Calculated properties

- MoGeSi (space group I4mm, tetragonal), tungsten-for-molybdenum substitution, 1 out of 9: PBEsol (remark: doubtful: it includes the strain energy of another functional's geometry) substitution energy 0.55 eV
- HfSnO4 (space group P-3m1, trigonal), chlorine-for-oxygen substitution (next to 3 Sn), 1 out of 16: LDA (remark: doubtful: it includes the strain energy of another functional's geometry) substitution energy 2.45 eV
- ThTc2Si2 (space group I4/mmm, tetragonal), strontium-for-thorium substitution, at a (001) biaxial strain of +1.6% (ordered structure's axes), site fraction 1/5: PET-OMat-S (machine-learned potential) substitution energy 1.68 eV
- Ga4Al2As5Sb (space group P3m1, trigonal), silicon-for-arsenic substitution (site 2 of 5), 1 out of 15: PBE (remark: doubtful) substitution energy 1.47 eV
- CoNi3Si8 (space group Pmmm, orthorhombic), manganese-for-nickel substitution (site 1 of 2), 1 out of 6: LDA (remark: doubtful: it includes the strain energy of another functional's geometry) substitution energy 0.35 eV
- sodium tetraiodoaluminate (space group Pnma, orthorhombic), potassium-for-sodium substitution, 1 out of 4: PET-OMat-S (machine-learned potential) substitution energy -0.57 eV
- ordered Sn0.5Si0.5O2 (space group C222_1, orthorhombic), phosphorus-for-oxygen substitution (site 1 of 2), 1 out of 16: r2SCAN (remark: doubtful: it includes the strain energy of another functional's geometry) substitution energy 4.74 eV
- ordered Hf0.5Zr0.5O2 (space group Cmmm, orthorhombic), yttrium-for-zirconium substitution, 1 out of 4: PBE (remark: doubtful: it includes the strain energy of another functional's geometry) substitution energy 2.16 eV
- InGa2Al2As5 (space group Imm2, orthorhombic), iron-for-gallium substitution (site 2 of 2), 1 out of 6: revTPSS (remark: doubtful: it includes the strain energy of another functional's geometry) substitution energy 1.97 eV
- TiSnS2Se2 (space group P2/m, monoclinic), aluminum-for-tin substitution, 1 out of 4: PET-OMat-S (machine-learned potential) (remark: doubtful: it includes the strain energy of another functional's geometry) substitution energy -1.09 eV
- rock-salt NaCl (space group Fm-3m), Se substituting for Cl, 1 in 16: PBE+D3 (remark: doubtful: it includes the strain energy of another functional's geometry) substitution energy 3.66 eV
- NbAl12 (space group Im-3, cubic), zinc-for-aluminum substitution, 1 out of 24: TPSS (remark: doubtful: it includes the strain energy of another functional's geometry) substitution energy 0.37 eV